DFT results

Compound; Symmetry; Method; Result
SrZnAs2; I4/mmm; r²SCAN; "width of the energy range where the principal components of Re ε differ in sign 1.52 eV; ⟨ε2^inter⟩ (800–2500 nm) 5.5"
tetragonal Hf5Rh4Zn; P4/mmm; r²SCAN; (ρλ)_max (worst transport axis) 24.3 ×10⁻¹⁶ Ω m²
rhombohedral O9Ra3Yb4; R32; HSE06; computed band gap 4.25 eV
rhombohedral Al3Ca2Rh; R-3m; r²SCAN; DOS(EF) 0.45 per eV per atom
monoclinic LaPdS3Sc; P2_1/m; r²SCAN; "imaginary part of the interband dielectric function at 0.5 eV 12; imaginary part of the interband dielectric function at 0.75 eV 2.4; imaginary part of the interband dielectric function at 1 eV 3.2; imaginary part of the interband dielectric function at 1.25 eV 2.3; imaginary part of the interband dielectric function at 1.5 eV 2.2; imaginary part of the interband dielectric function at 2 eV 4.3"
tetragonal BaCu5GaP2; P4/mmm; r²SCAN; DOS(EF) 0.25 per eV per atom
monoclinic InLa2O6Rb3; C2/m; r²SCAN; "average Bader charge of Rb 0.81 e; average Bader charge of La 2.07 e; average Bader charge of In 1.85 e; average Bader charge of O -1.40 e"
monoclinic CeCu2K2S4; C2/m; r²SCAN; "Vzz(K) -0.94 ×10²¹ V/m²; (Vxx − Vyy)/Vzz at the K site 0.27; abs(CQ) for K 1.37 MHz; highest nuclear quadrupole resonance frequency of potassium 0.694 MHz; Vzz(Cu) -1.11 ×10²¹ V/m²; (Vxx − Vyy)/Vzz at the Cu site 0.89"
trigonal I6KNaPa; P-31c; r2SCAN+rVV10; "energy above the ground-state hull 25 meV atom⁻¹; cohesive energy (E_coh) 3.30 eV atom⁻¹; theoretical density 4.36 g/cm³; formation energy E_f calculated with spin–orbit coupling (SOC) -1.322 eV atom⁻¹"
merenskyite (palladium ditelluride); -; r2SCAN+rVV10; "width of the energy range where the principal components of Re ε differ in sign 0.00 eV; ⟨ε2^inter⟩ (800–2500 nm) 52"
triclinic PSSe3Y; P-1; r2SCAN+rVV10 shifted to the HSE06 gap; "computed absorption onset relative to the band gap 0.62 eV; direct absorption onset at α = 10 μm⁻¹ 3.34 eV; absorption coefficient at 589 nm from direct transitions 0.00 per μm; limiting efficiency of a 0.5-micrometre-thick solar cell based on the direct absorption spectrum 10.6 %"
orthorhombic Ag3InZn4; Pmma; r²SCAN; "average Bader charge of Ag -0.27 e; average Bader charge of Zn 0.16 e; average Bader charge of In 0.16 e"